When C_N (site 1 of 2) in Y₅ZrN₆ (space group #12) (1/18 substitution) is calculated with HSE06 hybrid DFT, the substitution energy is 2.64 eV.